{"compound": "As4Se4BrClI2", "system": "freestanding sheet, uniaxial ε = +0.75% along the shortest lattice translation", "method": "PBEsol", "remark": "doubtful: the k-points may have missed a band edge, or a crossing of bands", "me* [mₑ]": 0.40}
{"compound": "Ga7P6As", "space_group": "Imm2", "system": "-1% uniaxial strain along [100]", "method": "LDA", "remark": "doubtful", "me* [mₑ]": 0.08}